{"compound": "GaSe/GeI₂ van der Waals heterostructure", "method": "r2SCAN+rVV10 with HSE06 band edges", "conduction band discontinuity ΔEc (positive if higher in GaSe) [eV]": 0.241}